First-principles data

According to r2SCAN+rVV10, a slab model of the orthorhombic Pca21 Hf₀.₅Zr₀.₅O₂ (100) surface (free-standing, 6 cation layers) (polar axis c, Hf and Zr in alternate planes, 2×1 cell, bare) (remark: not checked against measurements; the k-mesh can miss a band edge) has an ionisation energy of the positively polarised face of 7.50 eV, an E_vac − E_VBM at the negative polar surface of 8.22 eV, an electron affinity (positive polarization face) of 3.50 eV, a P− surface electron affinity of 4.22 eV and a calculated band gap E_g (counting any surface states) of 4.00 eV.
According to HSE06 on r2SCAN+rVV10 geometries, a slab model of the orthorhombic Pca21 HfO₂ (111) surface (free-standing, 2 cation layers) (polar axis c, with 4 × (O replaced by 2 F) on each face per 45 Å² cell, faces named by its polarization as cut) (remark: not checked against measurements; the film left that phase as it relaxed, and what it became depends on the search; the phase may yet survive in DFT; the k-mesh can miss a band edge) has an ionisation energy of the positively polarised face of 9.49 eV, an E_vac − E_VBM at the negative polar surface of 9.77 eV, an electron affinity (positive polarization face) of 3.13 eV, a P− surface electron affinity of 3.40 eV and a calculated band gap E_g (counting any surface states) of 6.37 eV.
At the HSE06 on r2SCAN+rVV10 geometries level, a free-standing (010) slab of monoclinic (P21/c) ZrO₂ with 6 cation layers (with 2 × (O replaced by NH) on each face per 27 Å² cell) (remark: not checked against measurements; sensitive to the arrangement of H; the k-mesh can miss a band edge) shows an ionization energy averaged over both surfaces of 6.51 eV, a depth of the conduction band minimum below the vacuum level, averaged over both faces of 1.57 eV and a calculated band gap E_g (counting any surface states) of 4.94 eV.